Calculations on ScGa3O6 (R-3) (on the lattice of ScIn3O6) with DFT (LDA) yield a conduction-band effective mass of 0.27 m₀.
Calculations on ordered Sc0.5In0.5N (P4/mmm, No. 123) with DFT-PBEsol yield a conduction-band effective mass of 0.12 m₀.
Calculations on ordered Cd0.5Zn0.5Te (R3m, No. 160) ((0001)-plane biaxial strain: +2%) with DFT-PBEsol yield a conduction-band effective mass of 0.06 m₀.
With DFT-PBE, we obtain for YAlO3 (Imma) (-2% biaxial strain in the (001) plane) a conduction-band effective mass of 0.80 m₀.